Simulation summary

| crystal | symmetry | case | theory | remark | theoretical energy band gap [eV] | lab value |
|---|---|---|---|---|---|---|
| yttrium scandium indium nitride (Y2ScInN4) | Pmm2, No. 25 | -3.6% uniaxial deformation along [001], cell otherwise fixed | GGA-PBEsol | - | 0.6 | - |
| Pb2Cd2S3Te | Cm, No. 8 | -0.8% uniaxial deformation along [010] | PBE0 | doubtful: the step to a band edge, which was taken from another method's bands, may not hold here | 1.9 | - |
| indium gallium aluminum phosphide (InGa2Al2P5) | Imm2, No. 44 | - | MN12-SX | - | 2.1 | - |
| Rb4AuBr2Cl | P2/m, No. 10 | - | RS-DDH | - | 5.3 | - |
| intermetallic Ti5Pd | P4/mmm, No. 123 | - | PBEsol+SOC | - | 0.0 | - |
| carborundum | Cmmm, No. 65 | P = 9 GPa | HSE06+D3(BJ) | - | 0.0 | SiC (phase not stated) at ambient pressure: band gap = 2.86 eV (single crystal, 300 K, optical absorption) |
| wurtzite GaN | P63mc | +2.25% shear strain between [11-20] and [1-100] | TASK | - | 2.9 | unstrained GaN (wurtzite, P63mc): band gap = 3.4 eV (at Γ) |
| κ-Co3AlC | - | - | r²SCAN+SOC | - | 0.0 | - |
| Al2BP3 | I-4m2, No. 119 | applied [110]–[001] shear of +4.5% | DD-RSH-CAM | - | 1.5 | - |
| strontium telluride (SrTe2) | C2/c, No. 15 | - | GGA-PBEsol | - | 0.2 | - |
| Cs2SiS3 | C2/m, No. 12 | -2.25% uniaxial deformation along [010], cell otherwise fixed | HSE06 hybrid DFT | - | 4.0 | - |
| potassium thorium bromide (K2ThBr6) | P-31m, No. 162 | -1% uniaxial deformation along [11-20] | HSEsol | - | 5.5 | - |
| Al2PAs | P3m1 | +1.2% biaxial strain in the (0001) plane | LDA+SOC | - | 1.5 | - |
| NaLi2ScP2 | P-3m1 | - | HSE06 hybrid DFT | - | 0.9 | - |
| β-stannous telluride | - | (111)-plane biaxial strain: +1% | N12 | - | 0.0 | unstrained SnTe (NaCl type, Fm-3m): band gap = 0.18 eV (300 K) |
| Zn2SSe | P-4m2 | at 1.5 GPa | r²SCAN0 | - | 3.8 | - |